Hf2ZrTiO8 (Pmm2) by PBE => formation energy per atom -3.32 eV per atom
Al3SbP2 (Cc), neutral antimony monovacancy (V_Sb), 36-atom supercell by mBJ => computed largest gap near E_F 1.233 eV, computed gap between the highest occupied and lowest unoccupied levels 0.000 eV
(11-20)-oriented In2SiS surface (R3m), thickness t = 8.5 Å by r2SCAN+rVV10 => VBM depth below vacuum 5.05 eV
VTiCN (R3m), (11-20) surface, 8.8 Å film by PBEsol => surface energy per unit area 3.04 J/m²